Calculated properties

Calculations on an iron substitutional on platinum (Fe_{Pt}) in PtAg3 (space group Pm-3m) (1 of 8 replaced) with DFT-HSE06 yield a net spin magnetization integrated over the cell of 3.33 Bohr magnetons and a maximum site-projected spin moment of 3.584 Bohr magnetons.
Calculations on Cu2Al2STe3 (space group C2) with DFT-r2SCAN yield an average distance from Cu to its 4 nearest neighbors of 2.522 Å.